Calculations on MoO2Cl2(ads) on clean Al(111) (intact molecule, surface coverage 0.91 nm^-2) with r²SCAN+rVV10 (remark: partly dissociated, with a bond stretched by over 18%; at best metastable, as a reacted form is lower in r2SCAN+rVV10) yield a shortest Mo_ads–Al_surf bond distance of 2.48 Å, a shortest Cl_ads–Al_surf bond distance of 2.31 Å, a shortest O_ads–Al_surf bond distance of 1.79 Å, a largest change in Mo-Cl bond length on adsorption of 0.439 Å and a largest change in Mo-O bond length on adsorption of 0.184 Å.